compound & case & theory & remark & result \\
\hline
8-formula-unit CaTiO3 perovskite supercell with 1 C substituted for Ti & sp. gr. P1, zero external stress & r2SCAN+rVV10 & not checked against measurements & ECN of Ti 5.4; maximum atomic displacement of Ti relative to its ideal position 0.18 angstrom; mean C–X distance (X = bonded atom) 1.288 angstrom; shortest C–ligand distance 1.282 angstrom; ECN of C 3; maximum atomic displacement of C relative to its ideal position 1.09 angstrom \\
zb-Al0.75Sc0.25N:Ca,Ti with Ca on 8.33% and Ti on 8.33% of cation sites & stress-free, Al28Sc12Ti4Ca4N48 SQS supercell, one configuration & r2SCAN+rVV10 & - & effective coordination number (ECN) of Ti 3.9; average length of bonds to Ti 1.927 angstrom; effective coordination number (ECN) of N 3.7; average length of bonds to N 1.955 angstrom \\